Simulation summary

Mg2Ir3Sb, (10-10) film, about 8 Å thick (on the ordered crystal's own axes), with In for the outermost Mg / HSE (remark: doubtful) / work function: 4.4 eV
Ta4Mo2Zn3Ga [Amm2] / PET-OMAD-S (machine-learned potential) / formation energy: 0.0 eV per atom
KBaHgSb [F-43m, cubic], (110) face, 5.8 Å thick layer / r²SCAN / ionization energy: 3.0 eV
LaPSe [Pnma], neutral La vacancy, 24-atom cell, from the pure elements / HSE (remark: doubtful: it includes the strain energy of another functional's geometry) / formation energy: 7.9 eV
Fe8Zn [I4/mmm] / GGA-PBEsol / volume: 11 Å³ per atom
Fe3Al [I4/mmm], Pb substituting for Al, 1 in 8 / GGA-PBEsol / lattice constant a: 3.959 Å / lattice constant c: 11.91 Å / mean distance from the doped site to its 8 nearest neighbours: 2.596 Å / change in volume per atom: 3.054 %
PtSTe [P21/m, monoclinic], neutral antisite S on the Pt sublattice (S_Pt), 24-site supercell / rev-vdW-DF2 / density of states within about 0.4 eV of the Fermi level: 0.304 states/eV per atom
SrLa2P2N6 [P-1, triclinic], neutral N monovacancy (V_N) (site 3 of 3), 33-site supercell / CAM-B3LYP (remark: doubtful) / calculated widest gap near the Fermi level: 3.130 eV
V2ReMoS8 [Pmm2], neutral O interstitial, 24-atom cell, from the pure elements / DFT-LDA (remark: doubtful: it includes the strain energy of another functional's geometry) / formation energy: 0.6 eV
MgNi2AsO6 [R3, rhombohedral], neutral Ni monovacancy (V_Ni) (site 2 of 2), 40-site supercell / PBEsol+DMFT / largest lasting moment of a d shell in the paramagnet: 1.793 μB / largest instantaneous moment of a d shell: 1.867 μB
Ba2ZnO3 [C2/c], H substituting for O (site 1 of 4), 1 in 12 / r2SCAN+rVV10 / substitution energy: 5.2 eV
ordered Hg0.75Zn0.25Te [R3m, rhombohedral] / HLE16 / calculated gap between filled and empty levels: 0.142 eV